Calculated properties

compound	symmetry	functional	formation enthalpy [eV per atom]
MgPb3S2Se2	R-3m	DFT-r2SCAN	-0.9